Within HSE06 on r2SCAN+rVV10 geometries, a bilayer heterojunction with a ZrS2 top layer and a polar CuInP2Se6 bottom layer (√3×√3 on 1×1 cells, rotated by 30°, the polar layer strained to fit, the polar layer's dipole towards ZrS2, which lies on its side with the Cu) (remark: not checked against measurements) is found to have an energy of the ZrS2 valence-band top with respect to the polar layer's valence-band top of -1.052 eV, a valence-band maximum (VBM) energy of ZrS2 aligned to the vacuum beneath the polar layer of -7.420 eV, a conduction band offset ΔE_c (ZrS2 minus polar layer) of -1.136 eV and an E_CBM(ZrS2) − E_vac(below the polar layer) of -5.392 eV.
Within optB86b-vdW, monolayer boron phosphide on a polar monolayer of α-In2Se3-type Ga2Se3 (2×2 on √3×√3 cells, rotated by 30°, the polar layer strained to fit, the polar layer's dipole towards boron phosphide, which lies on its fourfold side) (remark: not checked against measurements) is found to have a valence band offset (boron phosphide's edge minus the polar layer's) of -0.617 eV, a valence band edge of boron phosphide relative to the vacuum below the polar layer of -6.546 eV, a conduction band offset (boron phosphide's edge minus the polar layer's) of -0.694 eV and a conduction band edge of boron phosphide relative to the vacuum below the polar layer of -5.636 eV.
a bilayer heterojunction with a HfS2 top layer and a polar CuInP2Se6 bottom layer (√3×√3 on 1×1 cells, rotated by 30°, the polar layer strained to fit, the polar layer's dipole away from HfS2, which lies on its side without the Cu) was studied in rev-vdW-DF2 (remark: not checked against measurements), where its energy of the HfS2 valence-band top with respect to the polar layer's valence-band top equals -0.792 eV, its valence-band maximum (VBM) energy of HfS2 aligned to the vacuum beneath the polar layer equals -6.107 eV, its conduction band offset ΔE_c (HfS2 minus polar layer) equals -0.603 eV and its E_CBM(HfS2) − E_vac(below the polar layer) equals -4.924 eV.